DFT results

amorphous SiO₂ bearing 4.1 silicon-bound CH₃ groups per square nanometer, C atom (in C3H6O2; bonded to 2 O and C, and to C of the surface) of reacted EtCOOH (turned into C4H9O2 (with CH3 from the slab, on Si)), adsorbed at an areal density of 0.69/nm² by HSE06 ΔSCF on r²SCAN+rVV10 geometries (remark: its lab check passed, but had no case like this; one small patch, and a learned potential made the glass; other products may be lower) => core-level C 1s binding energy (from the vacuum level of the adsorbate-free surface, calibrated to one measured line) 293.20 eV